Calculated properties

hydroxylated w-ZnO(0001) with a bridging OH coverage of 5.6 nm⁻², surface Zn atom (bonded to 4 O; 1.2 Å below the adsorbate-free surface's top heavy atom) beside intact adsorbed trisilylamine, adsorbed at a surface density of 0.92 × 10¹⁴ per cm² by PBEsol ΔSCF on r2SCAN+rVV10 geometries (remark: its lab check passed, but had no case like this; the slab has an unscreened polarization field; the slab's own field lowers the top's lines by roughly 0.2 eV against the substrate's; its calibration, in a metal, may not carry over; at best metastable, as a reacted form is lower; a bond of the surface opens) => Zn 2p3/2 core ionization energy (relative to the vacuum level of the surface with no adsorbate, calibrated using one experimental peak) 1024.55 eV